PBEsol predicts that a lone Zr ad-atom on Rh(110) (remark: the adatom is metastable, as it's lower once it enters or rearranges the surface) has a shortest distance to an Rh atom at the most stable adsorption site of 2.52 Å, an adatom z coordinate at its ground-state site, with the clean surface's topmost atom at z = 0 of 1.29 Å, a Bader charge in the most favourable adsorption site of 1.33 e and an abs(μ_spin) on the adatom (Hirshfeld, lowest site) of 0.00 μ_B.